Calculated properties

cubic Li2MgIn (Fm-3m, No. 225) | r²SCAN | shear modulus: 25 GPa | E-modulus: 59 GPa
MoZn3 (Pm-3m) | r²SCAN | shear modulus: 89 GPa | E-modulus: 223 GPa
orthorhombic NbNi2Ir (Cmcm, No. 63) | r²SCAN | shear modulus: 105 GPa | E-modulus: 278 GPa
Ta11PdSi24 (C2) | r²SCAN | shear modulus: 139 GPa | E-modulus: 335 GPa
cubic Y12Ni6Ag (Im-3, No. 204) | r²SCAN | shear modulus: 22 GPa | E-modulus: 57 GPa
tetragonal CuMg2GaSe4 (I-42m, No. 121) | r²SCAN | shear modulus: 22 GPa | E-modulus: 59 GPa
tetragonal La4Bi2O (P4/nmm, No. 129) | r2SCAN+rVV10 | shear modulus: 33 GPa | E-modulus: 83 GPa
monoclinic Ti2S3 (C2/m, No. 12) | r2SCAN+rVV10 | shear modulus: 63 GPa | E-modulus: 154 GPa
orthorhombic CsBiCdTe3 (Cmcm, No. 63) | r2SCAN+rVV10 | shear modulus: 14 GPa | E-modulus: 34 GPa
triclinic KScHBP2O9 (P-1, No. 2) | r²SCAN | shear modulus: 33 GPa | E-modulus: 84 GPa
monoclinic Gd8Nb7VO32 (C2, No. 5) | r²SCAN | shear modulus: 49 GPa | E-modulus: 132 GPa
Y3Pt2Ga9 (Immm) | r²SCAN | shear modulus: 60 GPa | E-modulus: 150 GPa
rhombohedral Sc4TiN5 (R-3m, No. 166) | r2SCAN+rVV10 | shear modulus: 182 GPa | E-modulus: 433 GPa
ScHf3S6 (C2/m) | r2SCAN+rVV10 | shear modulus: 54 GPa | E-modulus: 132 GPa
Mn3Co4Al (I4/mmm) | r²SCAN | shear modulus: 126 GPa | E-modulus: 313 GPa
orthorhombic HfVW (Imma, No. 74) | r²SCAN | shear modulus: 55 GPa | E-modulus: 150 GPa